Simulation summary

r²SCAN+rVV10 run on t-HfO2 (space group P42/nmc) co-doped with 6.25% Y and 3.12% Ce on cation sites plus 1.56% compensating V_O per O site, stress-free, Hf29Y2CeO63 SQS supercell, one configuration finished: effective coordination number of O = 3.4, mean O bond length = 2.148 Å